| compound | symmetry | case | method | lowest zone-center optical phonon frequency (negative if imaginary) [cm⁻¹] |
|---|---|---|---|---|
| In2Al2N3As | Pmm2 | - | PBEsol | 66.46 |
| In3GaP2Sb2 | C2 | +1% biaxial strain in the (100) plane | MACE-MPA-0 (machine-learned potential) | 53.73 |